First-principles data

crystal & system & method & minimum interatomic distance between Al of the adsorbed molecule and H of the inhibitor layer [Å] & height of the precursor Al atom above the topmost heavy atom of the undisturbed layer [Å] & Bader charge of the adsorbate [e] \\
\hline
clean molybdenum (110) surface & triethylaluminium adsorbed on a full inhibitor layer of butanethiol (bound by BuSH → C4H9S* + ½ H2; 5.9 per nm²), supercell area of 1.54 nm² & r2SCAN+rVV10 & 2.31 & 3.0 & 0.00 \\
bare W(110) & isopropoxodimethylaluminium adsorbed on a full inhibitor layer of acetylacetone (enol) (bound by Hacac → C5H7O2* + ½ H2; 2.7 per nm²), 1.48 nm² cell & r2SCAN+rVV10 & 2.39 & 2.3 & 0.00 \\